Simulation summary

Calculations on a two-dimensional (2D) nanosheet of CdCl2-type cobalt dichloride (3L) with rev-vdW-DF2 (remark: doubtful: the run may have ended in a false, metastable or unconverged electronic or spin state) yield an electron affinity of 6.30 eV.
With r²SCAN+rVV10, we obtain for a sheet of BN (P-6m2) (4 layers) (remark: doubtful) an electron affinity of 1.22 eV. In experiments on BN (cubic, F-43m), the electron affinity is -0.3 eV.
With SCAN, we obtain for NaLiSb₂Se₄ (010) (Cm, No. 8) (film thickness 11.5 Å) an electron affinity of 4.42 eV.
Calculations on orthorhombic barium diiodide (001) (film thickness 15.9 Å) with PBEsol yield an electron affinity of 2.88 eV.
With HSE06, we obtain for a (001) slab of SiO₂ (silicon dioxide) (about 8 Å thick, with germanium in place of the outermost silicon) an electron affinity of 4.72 eV.
Calculations on Ge₅C (100) (I4̄m2, No. 119) (hydrogen-terminated film, 5.6 Å thick) with PBEsol yield an electron affinity of 3.78 eV.
With PBE, we obtain for 4H-carborundum (101̄0) (hydrogen-terminated film, 5.3 Å thick) an electron affinity of 1.95 eV.
With HSE06@PBE, we obtain for a two-dimensional (2D) nanosheet of W₂MoS₆ an electron affinity of 3.69 eV.